First-principles data

We ran RPBE on r2SCAN geometries on the recoil ejection of SiH from the surface of Si(111), with one H on each top Si atom, then modified (added H: 1.7 per nm²) (1.15 nm² cell, 0 K, initial velocity along the outward normal given to the whole SiH unit, which is anchored by 3 Si-Si bonds and whose Si sits 1.50 Å below the top atom) (remark: the same calculation in r2SCAN missed its lab check on differences between elements' cohesive energies) and found that its unrelaxed removal energy of neutral SiH (all atoms fixed) is 6.40 eV.